Calculated properties

- Si-doped Σ11 (332)[1-10] symmetric tilt grain boundary in bcc Mo, 1 solute atom per 0.93 nm²: RPBE (remark: the same calculation in r2SCAN missed its lab check) solute segregation energy to the lowest-energy site from a substitutional site in bulk Mo (negative if bound) -0.57 eV
- gas-phase electron-impact dissociative ionization Rh(O)H + e⁻ → O⁺ + RhH + 2e⁻: r2SCAN-D4//ωB97X-D3(BJ) (remark: not checked against measurements) thermochemical threshold at 0 K 17.85 eV
- wurtzite AlN with Sc on 27.1% of the cation sites, (0001) film at 0% biaxial strain, one quasi-random Al35Sc13N48 cell: GGA-PBEsol (remark: the same calculation in r2SCAN+rVV10 missed its lab check) high-frequency dielectric constant perpendicular to the c axis 5.25, electronic contribution-only relative permittivity ε∞,33, 3 ∥ c 5.53
- conversion of Ta(NH2)Br* + H* to Ta(NH2)* + HBr* on the N termination of ε-TaN(10-11): r2SCAN+rVV10//rev-vdW-DF2 (remark: this method puts whole depositions too far uphill) ΔrE for separately adsorbed species 3.09 eV
- amorphous 2:1:1 indium-gallium-zinc oxide, O atom (bonded to 3 In and 1 Ga; 2.97 Å from the defect) at an O vacancy holding one H (charge +1; as H on metal; the missing O was bonded to 2 In and 1 Ga; nearest metals In at 2.1 Å, In at 2.1 Å, Ga at 2.8 Å, Zn at 3.7 Å and Ga at 3.9 Å): HSE06 on r2SCAN geometries (remark: such values missed their lab check; a learned potential made the glass; includes a lasting rearrangement of the glass) C_Q (e²qQ/h) of ¹⁷O -3.48 MHz
- MgCp2 adsorbed on Si(111), with one CH3 on each top Si atom, 0.87 intact molecules per nm²: r2SCAN+rVV10 net Bader charge of the adsorbate -0.01 e, vacuum level shift ΔE_vac due to adsorption -0.02 eV
- the gas-phase reaction Sn(OEt)4 → SnH(OEt)3 + MeCHO: ωB97M-V//PBE0-D3(BJ) (remark: not checked against measurements) single-step enthalpy barrier at 298 K 191.0 kJ mol⁻¹, one-step Gibbs energy of the transition state relative to the reactants at 298 K and 1 bar 193 kJ mol⁻¹, one-step Gibbs energy of the transition state relative to the reactants at 500 K and 1 bar 193 kJ mol⁻¹, one-step Gibbs energy of the transition state relative to the reactants at 700 K and 1 bar 192 kJ mol⁻¹
- low-density non-crystalline InGaZnO4 (mass density 4.75 g/cm³), O atom (bonded to 1 In and 2 Zn; 2.95 Å from the defect) at an O vacancy (charge +2; the missing O was bonded to 1 Ga and 2 Zn; nearest metals Ga at 2.5 Å, Zn at 2.8 Å, Zn at 2.9 Å, In at 3.0 Å and Ga at 3.7 Å): HSE06 on r2SCAN geometries (remark: such values missed their lab check; a learned potential made the glass) C_Q (e²qQ/h) of ¹⁷O 5.80 MHz
- LiCu2P2 (space group I4/mmm), r2SCAN structure: LAK + Boltzmann transport with a constant relaxation time (remark: the same calculation in r2SCAN missed its lab check on Hall coefficients for a constant mean free path) ordinary low-field Hall coefficient RH for B ∥ a at 295 K (negative for electrons) 2.58 ×10⁻¹⁰ m³/C, low-field ordinary Hall coefficient RH at 295 K for B ∥ c 1.51 ×10⁻¹⁰ m³/C, orientationally averaged weak-field ordinary Hall coefficient at 295 K 2.22 ×10⁻¹⁰ m³/C
- polar orthorhombic HfO2 (space group Pca21, no. 29), lithium-on-hafnium substitution (Li_Hf): HSE (remark: a further charge may be stable) highest stable charge state 1 e, lower end of the stable charge-state range -3 e
- amorphous SiO2 with 4.1 OH/nm², reaction O-H* + Mo(C6H6)2 → O-Mo(C6H6)(C6H6·H)* at a full inhibitor layer of acetic acid (bound by AcOH + OH* → C2H3O2* + H2O; 3.4 per nm²), 1.45 nm² periodic slab, gas held at 10 Pa: transition-state theory on r2SCAN+rVV10 (remark: not checked against measurements; a structure isn't fully relaxed; one patch of a glass that a learned potential made; the product can fall back, so it assumes a further step that takes 1 s; the slab has a lower form; with estimated vibrations) log10 of the net rate per site in s⁻¹ at 150 °C, ignoring competing reactions -29.5, log10 of the net rate per site in s⁻¹ at 250 °C, ignoring competing reactions -26.5, log10 of the net rate per site in s⁻¹ at 350 °C, ignoring competing reactions -24.5
- borophosphosilicate glass with three B and two P to 14 Si (modelled as Si28B6P4O75), one N2 molecule, at one cell's lowest site, centred 3.13 Å from the nearest atom of the undisturbed glass, closest contact N to O 2.96 Å: PBE0-D3(BJ) on r2SCAN+rVV10 geometries (remark: not checked against measurements; the glass is a bond-switching model) E_sol (vs. free gas, < 0 if bound) -0.27 eV
- single adsorbed rhodium atom on a pseudomorphic rhodium double layer supported on Ir(111): GGA-PBEsol (remark: functionals disagree on its spin; the added element's arrangement is assumed) shortest distance to an Rh atom at the transition state of the lowest-barrier hop 2.38 angstrom, height h at the TS of the most favorable hop, above the top atom of the clean surface 1.85 angstrom, net atomic charge from Bader analysis at the saddle of the easiest hop 0.02 e, size of the adatom's Hirshfeld spin moment at the activated state of the easiest hop 0.40 Bohr magnetons
- Ru(0001) slab with an ordered (2×2) overlayer of O adatoms in threefold hcp positions (¼ monolayer), C atom (bonded to 3 H and Si; C-Si 1.87 Å) of intact adsorbed SiMe3(NMe2), at a coverage of 0.99/nm²: r2SCAN+rVV10 shortest C-H bond distance 1.09 angstrom, longest C-H bond distance 1.12 angstrom, Δz above the uppermost heavy atom of the adsorbate-free surface 1.5 angstrom
- pristine NiSi(010) in the Pnma setting, where b is the smallest lattice parameter, reaction HfCl4 → HfCl3* + Cl* (with further changes of bonds), 1.13 nm² periodic slab, gas held at 10 Pa: transition-state theory on optB88-vdW//r2SCAN+rVV10 (remark: r2SCAN+rVV10 missed its lab check on sticking probabilities; includes a rearrangement of the surface; the slab has a lower form) Arrhenius activation energy of the reaction from the adsorbed state at 250 °C 0.36 eV, lg(k/s⁻¹) for the reaction starting from the adsorbed state, 250 °C 9.8, log10 of the forward turnover frequency in s⁻¹ at 250 °C, neglecting the reverse reaction 4.1
- GaAs (space group F-43m, no. 216), substitutional Cr on the Ga site at the As-core 90° Shockley partial, Burgers vector 1/6⟨112⟩, line along ⟨110⟩, glide plane (111), core structure: glide set, with the double-period reconstruction, one defect per 16.0 Å of line: r²SCAN (remark: this method missed its lab check in Si; includes the potential of a charged line, which depends on the cell) dislocation binding energy of the defect with charge -1, positive if attractive 1.25 eV
- cleavage of the Si-N bond in Si(NH2)2F-NHSiH3 (a Si3N4 model cluster) by aqueous F⁻, microsolvated by 2 extra waters, 1 mol/L etchant, associative route, not the most favorable path found: LC-ωPBE-D3(BJ)/SMD//B3LYP-D4 (remark: this method missed its lab check; ωB97M-V's Si-N barriers are far below those from measured etch rates) largest free energy barrier at 25 °C measured from the reactants or any preceding minimum 77.4 kJ mol⁻¹
- insertion reaction SiH2Cl2 + SiH2 → SiH2ClSiH2Cl in the gas phase: transition-state theory with Eckart tunneling on PBE0-D3(BJ)//ωB97X-D3(BJ) (remark: the same calculation in ωB97M-V missed its lab check on rates; overstated, as the saddle lies below the reactants; may be far slower at low pressure) log10 of the bimolecular rate constant in cm³/(molecule·s) at 100 °C (high-pressure limit) -9.3, log10 of the bimolecular rate constant in cm³/(molecule·s) at 200 °C (high-pressure limit) -9.3, log10 of the bimolecular rate constant in cm³/(molecule·s) at 300 °C (high-pressure limit) -9.5, log10 of the bimolecular rate constant in cm³/(molecule·s) at 400 °C (high-pressure limit) -9.8
- Si4O5N2 on Si(001), Si dangling bond (backed by three Si, a centre of the Pb family) near the interface, 0.9 Å into the Si from interface 1, total charge 0, reaction: Si• + HF → Si-F + H: HISS (remark: one path at one site in one model; a route with other bond changes is lower; the released atom ends up bonded, not free; an end point may not be fully relaxed; more than one step, with one saddle converged; not checked against measurements) transition-state energy relative to the isolated neutral dangling bond and gas-phase HF 1.61 eV
- aqueous cleavage of the B-O bond of B(OH)2-OSi(OH)3 (a cluster model of borosilicate glass) by HF with HCl, 3 additional explicit water molecules, 1 M preassociated etchant, associative pathway: ωB97M-V/SMD//B3LYP-D4 (remark: this method missed its lab check) largest free energy barrier at 25 °C measured from the reactants or any preceding minimum 35.6 kJ mol⁻¹, lg(k/s⁻¹) per bond from Eyring theory at 25 °C and c(preassociated etchant) = 1 mol/L 6.6
- Ge substituting for one Pd atom in the first layer of the Pd(111) surface: rev-vdW-DF2 signed vertical distance of Ge above the clean slab's top atoms -0.19 angstrom, off-site displacement of Ge 0.19 angstrom, distance between Ge and the closest Pd atom 2.60 angstrom, Bader net atomic charge Q(Ge) 0.48 e, largest host-lattice atomic displacement u_max 0.05 angstrom
- amorphous Al2O3 with 7.2 OH per nm², Mo(C6H6)2 adsorbed on a full inhibitor layer of bis(dimethylamino)dimethylsilane (bound by SiMe2(NMe2)2 + H* → SiC4H12N* + C2H7N; 1.8 per nm²), less one molecule per cell,, 1.11 nm² cell: transition-state theory on rev-vdW-DF2//r2SCAN+rVV10 (remark: not checked against measurements; a structure isn't fully relaxed; one patch of a glass that a learned potential made; the slab has a lower form; with estimated vibrations) activation energy for molecular desorption from the Arrhenius equation at 250 °C 0.80 eV, log10 of the molecular desorption rate constant in s⁻¹ at 150 °C 6.9, log10 of the molecular desorption rate constant in s⁻¹ at 250 °C 8.8, log10 of the molecular desorption rate constant in s⁻¹ at 350 °C 10.0
- a free-standing (-101) film of 8 cation layers cut from monoclinic (P21/c) ZrO2, bare: PBEsol on r2SCAN+rVV10 geometries (remark: not checked against measurements) surface formation energy (mean of both faces) 1.3 J/m2, relative energy with the bulk monoclinic (P21/c) phase set to zero 370.3 meV per cation, absolute electrostatic potential energy difference between the vacuum regions on either side of the slab 0.00 eV
- amorphous 1:3:6 indium-gallium-zinc oxide, Zn atom (neighbours O at 1.95, 1.96, 2.14 and 2.18 Å; nearest metal Zn at 2.91 Å; 1.96 Å from the defect) at an O vacancy (charge +1; the missing O was bonded to 4 Zn; nearest metals Zn at 1.9 Å, Zn at 2.0 Å, Zn at 2.3 Å, Zn at 2.5 Å and Zn at 2.6 Å): HSE06 on r2SCAN geometries (remark: a learned potential made the glass; it may ionize in a larger cell; this form is never the stable one in HSE06) s-projected atomic spin population (PAW sphere) 0.030 electrons, p-orbital spin population in the atom's PAW sphere 0.026 electrons, on-site d spin population (PAW sphere) 0.006 electrons